Calculations on tetragonal KNaAl2Te4 (space group I422, tetragonal) (under uniaxial strain of +3% in the [001] direction) with GGA-PBEsol (remark: without LO-TO splitting) yield a highest Γ-point phonon frequency of 326 cm-1.
Calculations on SC16 AlAs with GGA-PBEsol yield a calculated band gap of 0.34 eV. Experiment gives AlAs (zincblende, F-43m) a band gap of 2.13 eV (300 K, indirect).
Calculations on tetragonal ZnCdAl (space group P4mm, tetragonal) (under uniaxial strain of -3% in the [110] direction) with SCAN yield a DOS within ~0.2 eV of EF of 0.256 states/eV per atom and a ⟨vF⟩ of 10.72 10⁵ m/s.
Calculations on orthorhombic Ga4AlAs4Sb (space group Imm2, orthorhombic) (under uniaxial strain of -3.6% in the [001] direction) with PBE+D4 yield a strain energy per atom of 6.408 meV atom⁻¹ and a uniaxial normal stress (compression negative) of -2.283 GPa.